Computed values

* InSb3STeSe4 [Cm]: GW (G0W0 from HSE06) theoretical band gap E_g 0.8 eV